Calculated properties

crystal & space group & case & theory & result & experiment \\
\hline
Ba2PbGeF12 & C2/m & -4.5% uniaxial strain along [010] & HSE06@PBE & calculated band gap 5.53 eV & - \\
CuZr & Cm & ε_biax = -1% in the (001) plane & r2SCAN & lattice constant a 6.496 Å; lattice constant b 8.149 Å; lattice constant c 5.350 Å; density 7.463 g/cm³; mean distance to the nearest neighbour 2.621 Å; shortest distance from Zr to its first shell of neighbours 2.676 Å & unstrained CuZr (amorphous): density = 7.3 g/cm³ (melt-spun metallic glass ribbon) \\